Simulation summary

Formula & Symmetry & System & Functional & Result \\
\hline
ordered Mg$_{0.5}$Zn$_{0.5}$O & R-3m, rhombohedral & neutral O interstitial, in-plane biaxial strain of -1.6%, (0001) orientation (pseudocubic {111}), 28-atom simulation cell, elemental phases as reference & DFT-PBE & energy of formation 2.44 eV \\
WGe2 & I4/mmm & - & DFT-r2SCAN & DOS near E$_{F}$ (about ±0.4 eV) 0.232 states/eV per atom \\
ferroelectric lithium metaniobate(11-20) slab & R3c, rhombohedral & 10.3 Å thick layer & MACE-MPA-0+D3(BJ) (machine-learned potential) & surface energy per unit area 1.30 J/m^2 \\
elemental iron & - & slab cut parallel to the (111) plane, ~8 Å thick, outermost Fe replaced by Ag & DFT-PBE & E$_{vac}$ − E$_{F}$ 4.16 eV \\
Ga$_{2}$AlP$_{3}$ & P3m1, trigonal & neutral antisite Al on the Ga sublattice (site 3 of 4), 48-site supercell & DFT-HSE06 & calculated largest E$_{g}$ near the Fermi energy 2.228 eV; calculated ε(lowest unoccupied) − ε(highest occupied) 2.228 eV \\
TlAgAl$_{2}$F$_{8}$ & I4/mmm, tetragonal & - & SevenNet-l3i5 (machine-learned potential) & heat of formation -2.86 eV/atom \\
aluminum(III) oxide & R3m, rhombohedral & neutral missing O atom (site 1 of 3), 35-atom supercell, O-rich conditions & DFT-PBEsol & energy of formation 5.65 eV \\
IrSbTe(100) slab & Pca2$_{1}$, orthorhombic & 6.4 Å thick layer & PET-OMAD-S+D3(BJ) (machine-learned potential) & surface energy per unit area 1.64 J/m^2 \\